DFT results

In2Te5 [I4/m, tetragonal] by r2SCAN+rVV10 -> vibrational free energy (50 K) 17 meV/atom, vibrational free energy (100 K) 8 meV/atom, vibrational free energy (200 K) -23 meV/atom, vibrational free energy (298 K) -67 meV/atom, vibrational free energy (600 K) -244 meV/atom, vibrational free energy (1000 K) -539 meV/atom
Rb2PtF6 [P-3m1] by DFT (r2SCAN) -> vibrational free energy (50 K) 44 meV/atom, vibrational free energy (100 K) 40 meV/atom, vibrational free energy (200 K) 22 meV/atom, vibrational free energy (298 K) -6 meV/atom, vibrational free energy (600 K) -131 meV/atom, vibrational free energy (1000 K) -355 meV/atom
Hf2Mn [Fd-3m, cubic] by DFT (r2SCAN) -> vibrational free energy (50 K) 24 meV/atom, vibrational free energy (100 K) 19 meV/atom, vibrational free energy (200 K) -4 meV/atom, vibrational free energy (298 K) -39 meV/atom, vibrational free energy (600 K) -188 meV/atom, vibrational free energy (1000 K) -447 meV/atom
BaAg2GeSeS3 [P1, triclinic] by r2SCAN+rVV10 -> vibrational free energy (50 K) 28 meV/atom, vibrational free energy (100 K) 22 meV/atom, vibrational free energy (200 K) -3 meV/atom, vibrational free energy (298 K) -38 meV/atom, vibrational free energy (600 K) -189 meV/atom, vibrational free energy (1000 K) -449 meV/atom
grumiplucite (Bi2HgS4) by r2SCAN+rVV10 -> vibrational free energy (50 K) 28 meV/atom, vibrational free energy (100 K) 21 meV/atom, vibrational free energy (200 K) -3 meV/atom, vibrational free energy (298 K) -38 meV/atom, vibrational free energy (600 K) -190 meV/atom, vibrational free energy (1000 K) -449 meV/atom
CsZr2(AsO4)3 [R-3c, rhombohedral] by DFT (r2SCAN) -> vibrational free energy (50 K) 71 meV/atom, vibrational free energy (100 K) 68 meV/atom, vibrational free energy (200 K) 56 meV/atom, vibrational free energy (298 K) 37 meV/atom, vibrational free energy (600 K) -57 meV/atom, vibrational free energy (1000 K) -236 meV/atom
Ba5Nd8Mn4O21 [I4/m, tetragonal] by r2SCAN+U -> vibrational free energy (50 K) 47 meV/atom, vibrational free energy (100 K) 44 meV/atom, vibrational free energy (200 K) 30 meV/atom, vibrational free energy (298 K) 6 meV/atom, vibrational free energy (600 K) -105 meV/atom, vibrational free energy (1000 K) -310 meV/atom
Ba6ZrO8 [Fm-3m] by DFT (r2SCAN) -> vibrational free energy (50 K) 38 meV/atom, vibrational free energy (100 K) 35 meV/atom, vibrational free energy (200 K) 17 meV/atom, vibrational free energy (298 K) -11 meV/atom, vibrational free energy (600 K) -137 meV/atom, vibrational free energy (1000 K) -363 meV/atom